Simulation summary

With r2SCAN with HSE06 band edges, we obtain for Sc-site Pt in cubic Sc2O3 (Ia-3) (Wyckoff 24d, CN = 6 (O), d_avg = 2.12 Å) (remark: spin-orbit coupling matters here, and is left out; less sure for a partly filled d or f shell; the host's gap may be too narrow) a charge-state transition level (2+/1+) referenced to the VBM of 1.00 eV, a charge-state transition level (2+/1+) under the CBM of 4.69 eV, a charge-state transition level (1-/3-) referenced to the VBM of 4.05 eV and a charge-state transition level (1-/3-) under the CBM of 1.65 eV.

Calculations on antisite Si on the Hf sublattice complexed with Hf-site La in HfSiO4 (I41/amd) (ground-state configuration in each charge state) with r2SCAN (remark: the pair may not be bound; not checked against measurements) yield a charge-state transition level (2-/3-) referenced to the VBM of 5.18 eV, a pressure coefficient of ε(-2/-3) − E_V of 53 meV/GPa and a pressure coefficient of E_C − ε(-2/-3) of -28 meV/GPa.

Calculations on a H interstitial complexed with Hf-site W in monoclinic HfO2 (P21/c) (net magnetization 1 μB (q = -2), 0 μB (q = -3)) with r2SCAN (remark: this method missed its lab check) yield a charge-state transition level (2-/3-) referenced to the VBM of 4.37 eV and a charge-state transition level (2-/3-) under the CBM of 0.21 eV.

Calculations on Hf-site Re in CdI2-type HfS2 with r2SCAN+rVV10 with HSE06 band edges (remark: spin-orbit coupling matters here, and is left out; less sure for a partly filled d or f shell; a charge may not be stable) yield a charge-state transition level (2+/1+) referenced to the VBM of 0.08 eV, a charge-state transition level (2+/1+) under the CBM of 1.77 eV, a charge-state transition level (1+/0) referenced to the VBM of 0.17 eV, a charge-state transition level (1+/0) under the CBM of 1.68 eV, a charge-state transition level (0/1-) referenced to the VBM of 1.50 eV and a charge-state transition level (0/1-) under the CBM of 0.36 eV.

Calculations on Si-site Mg complexed with N-site C in beta-Si3N4 (ground-state configuration in each charge state) with r2SCAN (remark: not checked against measurements) yield a charge-state transition level (0/1-) referenced to the VBM of 1.06 eV, a pressure coefficient of ε(0/-1) − E_V of 2 meV/GPa and a pressure coefficient of E_C − ε(0/-1) of 13 meV/GPa.

Calculations on Mo interstitial in a-Y2O3 (averaged over the lowest-energy site in each cell) with PBEsol on r2SCAN geometries (remark: not checked against measurements; a learned potential made the glass) yield a charge-state transition level (6+/5+) referenced to the VBM of 1.23 eV.

With r2SCAN, we obtain for As on Ga's site in zinc-blende GaP (F-43m) (in its lowest form at each charge) (remark: not checked against measurements) a charge-state transition level (1+/0) referenced to the VBM of 0.85 eV, a pressure coefficient of ε(+1/0) − E_V of 15 meV/GPa and a pressure coefficient of E_C − ε(+1/0) of -34 meV/GPa.

With HSE06, we obtain for Ga on In's site next to a vacancy of In in bixbyite In2O3 (Ia-3) (on the In site with 6 O neighbours at a mean 2.19 Å and the In site with 6 O neighbours at a mean 2.19 Å, net spin 1 μB at charge 0 and 0 μB at charge -1) a charge-state transition level (0/1-) referenced to the VBM of 2.21 eV and a charge-state transition level (0/1-) under the CBM of 0.40 eV.

With HSE06, we obtain for Ti-site Ru in antiferrodistortive SrTiO3 (net magnetization 3 μB (q = +1), 2 μB (q = 0)) (remark: depends on the cell's size; may include a distortion of the host itself) a charge-state transition level (1+/0) referenced to the VBM of 1.89 eV and a charge-state transition level (1+/0) under the CBM of 1.46 eV.

Calculations on O-site Se in zircon-type ZrSiO4 with HSE06 (remark: the host's gap may be too narrow) yield a charge-state transition level (2+/0) referenced to the VBM of 2.14 eV and a charge-state transition level (2+/0) under the CBM of 4.32 eV.

With HSE06, we obtain for Ga-site Mn complexed with Ga-site Cd in alpha-GaN (ground-state configuration in each charge state) (remark: not checked against measurements) a charge-state transition level (0/1-) referenced to the VBM of 1.33 eV, a pressure coefficient of ε(0/-1) − E_V of 14 meV/GPa and a pressure coefficient of E_C − ε(0/-1) of 24 meV/GPa.

With HSE06, we obtain for a Mg interstitial in ordered AlSb0.75As0.25 (P-43m) (ordered phase of the alloy) (remark: a lower state may be missing; the guest may have taken a host atom's site; spin-orbit coupling matters here, and is left out; this method missed its lab check) a charge-state transition level (2+/0) referenced to the VBM of 0.87 eV and a charge-state transition level (2+/0) under the CBM of 0.56 eV.